DFT results

When FePTa [Pnma, #62] is calculated with HSE06 with spin–orbit coupling, the 300 K intrinsic carrier concentration is 1.2e+21 cm⁻³, the 600 K intrinsic carrier concentration is 1.2e+21 cm⁻³ and the 900 K intrinsic carrier concentration is 1.4e+21 cm⁻³.